DFT results

Ga3N2P in #186, at 6 GPa
functional: AM05
DOS near EF (about ±0.4 eV): 0.063 states/eV per atom

Y2CoAgBi2 in #160, -2% biaxial strain in the (0001) plane
functional: MACE-MPA-0 (machine-learned potential)
strain-induced change in total energy: 7.386 meV atom⁻¹
average in-plane normal stress (+ tensile, − compressive): -2.500 GPa

ordered Sc0.5Ga0.5N in #156
functional: PET-OMAD-S (machine-learned potential)
bulk modulus B: 155 GPa

CsLuZr2O6 in #38, at 1.5 GPa
functional: r2SCAN
hole effective mass (harmonic mean over directions): 1.758 mₑ

Na2TaNbO6 in #123, -4.5% biaxial strain in the (001) plane
functional: PBEsol
remark: doubtful
CBM effective mass: 0.36 mₑ

Nb4VCr2N7 in C2/m
functional: vdW-DF-cx
remark: doubtful
DOS near EF (about ±0.4 eV): 0.510 states/eV per atom
spin polarization P close to the Fermi level: -4.52 %
largest on-site spin moment: 2.005 μ_B

rock-salt PbSe, -1.6% biaxial strain in the (001) plane
functional: GW (G0W0 from PBE)
calculated minimum direct band gap: 0.677 eV
experiment: unstrained PbSe (rocksalt, Fm-3m): smallest direct gap = 0.29 eV (300 K)

BaNi2GeAs in #12, +2% uniaxial strain along [010], other dimensions held
functional: PBEsol
DOS near EF (about ±0.2 eV): 0.644 states/eV per atom
strain-induced change in total energy: 3.262 meV atom⁻¹
longitudinal stress in uniaxial tension (+) or compression (−): 2.757 GPa

Mg2ZnO3 in #164, +2% biaxial strain in the (0001) plane
functional: LDA
V/N: 9 A^3/atom

Mn3Co2NiPb6 in #65
functional: r2SCAN
net magnetic moment μ: 1.2 μ_B/atom

Ti2SiGe in Pmmm, +3% biaxial strain in the (001) plane, other dimensions held
functional: PBE+SOC
DOS near EF (about ±0.2 eV): 0.625 states/eV per atom

CrVO3 in #161
functional: r2SCAN
remark: doubtful: two programs disagree under PBEsol
net magnetic moment μ: 1.0 μ_B/atom